Calculations on S on C's site in 3C-SiC (F-43m) (charge +1, 1 unpaired electron, no free-carrier scattering, 1e20 defects/cm³) with HSE06 (partly with r2SCAN force constants) + T-matrix and Boltzmann transport (remark: the same calculation in r2SCAN missed its lab check on dopants that give free carriers; leaves out scattering by the defect's spin or reorientation) yield a mean phonon-defect scattering rate from the mass change alone (2 THz) of 0.035 ns⁻¹, a mean phonon-defect scattering rate from the mass change alone (3 THz) of 0.19 ns⁻¹, a mean phonon-defect scattering rate from the mass change alone (4 THz) of 0.72 ns⁻¹, a mean phonon-defect scattering rate from the mass change alone (6 THz) of 5.8 ns⁻¹, a mean phonon-defect scattering rate from the mass change alone (8 THz) of 30 ns⁻¹ and a mean phonon-defect scattering rate from the mass change alone (12 THz) of 17 ns⁻¹.